According to scalar-relativistic r²SCAN, an isolated system of one neutral osmium atom and one neutral iridium atom (lowest state found, E_int/V_nn, with V_nn the nuclear repulsion energy) (remark: not checked against measurements; lacks spin-orbit coupling, which matters here) has a screening function at r = 1.8 Å of -5.15e-06 and a screening function at r = 2 Å of -9.07e-05.